At the LAK on r²SCAN geometries level, cadmium-doped GaP (F-43m) with a dopant concentration of 7.7×10²⁰ atoms/cm³ (3.12% of the gallium replaced) (periodic dopants in charge state q = 0, undoped lattice parameters from r2SCAN, w/o SOC) (remark: the same calculation in HSE06 missed its lab check) shows an optical mass m_opt of the pristine host in the rigid-band approximation (RBA) at equivalent hole doping of 0.486 m₀ and a ħω_p (unscreened, undoped host in the RBA, equal hole density) of 1.48 eV. According to r²SCAN+rVV10, the etch step *ZnF + *O + HF(g) + H2O(g) → *ZnF-F + *O-H + H2O(g), where F is shared with Zn and Zn (HF splitting its H-F bond over ZnF and O, with H2O as the proton's relay) on wurtzite ZnO(0001), fluorinated, bridging F at 5.6 nm⁻² (O–Zn = 1.94/2.01/2.04/2.05 Å for one O of the site before the step, 1.08 nm² supercell) (remark: the polar slab has an unscreened field; the saddle covers only a later part of the step) has a ΔZPE‡ (relative to the adsorbed state) of -0.10 eV and a ZPE correction to ETS (referenced to the separated reactants) of 0.09 eV. At the r²SCAN+rVV10 level, the band of the bend of OH bonded to three La (mixed with the bend of OH bonded to Hf and two La; the 2nd highest in wavenumber of 4 such; 2 modes per cell) at the reacting site before the step O-H* + O-HfCl3* → (O)2HfCl2* + HCl (earlier: HfCl4 binds at O-H and loses Cl as HCl) on La₂O₃(0001) (hexagonal, hydroxylated, 10.0 OH/nm²) (in-plane cell area of 1.2 nm²) (remark: one of several forms of this termination) shows a weight of the assigned motion in the band of 73 %. According to HISS, a Si dangling bond (backed by two Si and one O) with added O near the interface of HfSiO4 on Si(001) (in the silicon layer, 0.6 Å away from interface 2 with HfSiO₄, bottom (001) face) (remark: one site in one model; shallow levels aren't counted; a lower structure may be missing; the passivant also bonds to other atoms; includes a wider rearrangement of the stack) has a single stable charge state over the full range of EF in the Si gap of -1 e.